Calculated properties

- Rb3Nb2Br9 [P63/mmc], (10-10) surface, ending in Br over half a plane of Rb and 4 Br, from the bulk band edges: r²SCAN+rVV10 ionization potential 4.53 eV
- C7H6NNaO3S2 [P212121], (012) surface plane, outermost layer O (out of NaHOS), subsurface H, H, H, NaHS (out of NaHOS) and HO, from the bulk band edges: r²SCAN+rVV10 ionization potential 6.06 eV
- stannite Cu2CdSiTe4, (110) surface plane, outermost layer Te, subsurface 2 Cu, from the bulk band edges: HSE ionization potential 5.81 eV
- BaCo(SeO3)2 [Pnma], (101) surface plane, outermost layer Ba, subsurface 2 O, from the bulk band edges: HSE ionization potential 5.93 eV